DFT results

Mg5HfIn6 (Immm)
functional: r²SCAN
resistivity–mean free path product along the worst axis: 16.7 ×10⁻¹⁶ Ω m²

CeCsF2Se (Cmcm)
functional: r2SCAN+rVV10
spin polarization of the current: 100 %

CsPu2Cl7 (Cmmm)
functional: r2SCAN+rVV10
electron effective mass along [010]: 3.4 m0
electron mass parallel to the a-axis: 8.6 m0

Hf2N2O (P1)
functional: r2SCAN shifted to the HSE06 gap
n(0): 2.47
ε_inf: 6.12
RI at 589 nm: 2.57
birefringence in the long-wavelength limit: 0.018
double refraction for 589 nm light: 0.021
Abbe no.: 21

Co3Ta2S8 (Pbam)
functional: r²SCAN
resistivity–mean free path product along the worst axis: 278 ×10⁻¹⁶ Ω m²
spin polarization of the current: -100 %

Hf4In5Mg (P4/mmm)
functional: r²SCAN
DOS at E_F with SOC: 0.47 per eV per atom

AsRuZr (P-62m)
functional: r²SCAN
resistivity–mean free path product along the worst axis: 37.1 ×10⁻¹⁶ Ω m²

Y2Te3 (P-1)
functional: HSE06
calculated band-gap energy: 1.38 eV